{"compound": "TiWN", "space_group": "I41md", "system": "(110) surface, 7.4 Å film", "method": "rev-vdW-DF2", "density of electronic states g(E) within roughly 0.2 eV on either side of the Fermi level [states/eV per atom]": 0.779}
{"compound": "GaS (gallium monosulfide)", "space_group": "R-3m, no. 166", "system": "Ir_Ga center, 1 out of 14", "method": "mBEEF", "total spin moment m_s of the cell [μB]": 2, "maximum spin magnetic moment on a single atom [μB]": 1.036}
{"compound": "cesium sodium copper sulfide (CsNa2CuS2)", "space_group": "I4mm, no. 107", "system": "V_S^{0} center (site 2 of 2), pure-element reservoirs, 30-atom supercell", "method": "AM05", "remark": "doubtful: it includes the strain energy of another functional's geometry", "formation energy [eV]": 3.86}
{"compound": "NbGa5Se9", "space_group": "P1", "system": "middle pair", "method": "r2SCAN+D3(BJ)", "total spin moment m_s of the cell [μB]": 4, "maximum spin magnetic moment on a single atom [μB]": 1.233}
{"compound": "Ti-Ni-Zn compound Ti4NiZn", "space_group": "P4/mmm, no. 123", "system": "(110)-oriented surface, 4.2 Å thick film", "method": "PBEsol", "density of electronic states g(E) within roughly 0.2 eV on either side of the Fermi level [states/eV per atom]": 1.393}
{"compound": "Ti-Nb compound TiNb15", "space_group": "Pm-3m, no. 221", "method": "r2SCAN", "density of electronic states g(E) within roughly 0.4 eV on either side of the Fermi level [states/eV per atom]": 1.417}
{"compound": "YTl2InBr6", "space_group": "R3", "system": "Hg substituting for In, 1 in 4", "method": "r2SCAN", "unit-cell parameter a [Å]": 8.124, "c [Å]": 19.86, "mean dopant-site bond length (CN = 6) [Å]": 3.132, "relative change in volume per atom [%]": -1.865}
{"compound": "NiCu", "space_group": "I41/amd", "system": "(001) surface, 8.7 Å film", "method": "r2SCAN", "remark": "doubtful", "E_vac − E_F [eV]": 4.81}
{"compound": "hafnium silicide (Hf5Si3)", "space_group": "P6_3/mcm, no. 193", "system": "Ge_Si center, 1 out of 18", "method": "vdW-DF3-opt1", "density of electronic states g(E) within roughly 0.4 eV on either side of the Fermi level [states/eV per atom]": 0.496}
{"compound": "Ti2RhS4", "space_group": "C2/m", "system": "(110) surface, 9.7 Å film", "method": "r2SCAN", "E_vac − E_F [eV]": 4.97}
{"compound": "WSTe", "space_group": "P6_3mc, no. 186", "method": "PBEsol", "computed band gap E_g [eV]": 0.56}
{"compound": "In6P3As2Sb", "space_group": "P1", "system": "neutral P-on-As antisite (site 1 of 2), 36-atom cell, from the pure elements", "method": "SevenNet-0 (machine-learned potential)", "formation energy [eV]": 0.07}
{"compound": "NaCl-type hafnium(IV) carbide", "system": "Re_Hf center, 1 out of 16", "method": "PBEsol", "density of electronic states g(E) within roughly 0.4 eV on either side of the Fermi level [states/eV per atom]": 0.269}
{"compound": "rubidium cobalt bismuth chloride (RbCoBiCl6)", "space_group": "P312, no. 149", "system": "(11-20)-oriented surface, 13.4 Å thick film", "method": "r2SCAN+rVV10", "ionization potential [eV]": 6.12}
{"compound": "wurtz-kesterite ZnLi2GeSe4", "system": "Pb_Li center (site 1 of 2), 1 out of 8", "method": "r2SCAN+rVV10", "energy of substitution [eV]": 2.81}
{"compound": "Sn2Ge3", "space_group": "C2", "system": "Bi substituting for Sn (next to 2 Ge and 2 Sn), 1 in 12", "method": "LDA", "density of electronic states g(E) within roughly 0.4 eV on either side of the Fermi level [states/eV per atom]": 0.151}